Formula & Space group & Method & Result \\
\hline
Pb$_5$Po$_2$Te$_2$ & P4/nmm, No. 129 & r²SCAN & hyperbolic bandwidth 0.00 eV; metric chroma (C*) 1; lightness in CIE L*a*b* colour space 88; a* -1; b* -1; lowest principal plasma energy 1.74 eV \\
GaGeO$_6$SiTl & I4$_1$/a, No. 88 & r²SCAN & magnetic moment per atom 0.00 Bohr magnetons per atom \\
CNNbZr & P6$_3$mc, No. 186 & r²SCAN & crystal density 7.47 g/cm³; decomposition energy (negative if stable) 17 meV atom⁻¹; atomization energy per atom 7.40 eV per atom; density of states at the Fermi level 0.02 per eV per atom \\
CuGdO$_3$ & Pbcm, No. 57 & r²SCAN & V/N 12.5 Å3/atom \\